NaS₃Sc₂ (P3̄m1)
functional: r2SCAN
bulk modulus: 68 GPa